Computed values

With GGA-PBEsol, we obtain for CsRb2MgBr5 (Immm) an E_form of -1.8 eV atom⁻¹.